praseodymium vanadium oxide (PrVO$_{3}$) in #14; r²SCAN+U; ΔE$_{f}$ -3.19 eV/atom
B27-TiB, (001) slab; r²SCAN; surface energy γ 3.05 J/m2
Cu$_{2}$CoSiO$_{5}$ in #15; r²SCAN+U; shear elastic modulus 46 GPa; modulus of elasticity in tension 124 GPa
CuPdS2 in C2/m; HSE; calculated band gap 0.00 eV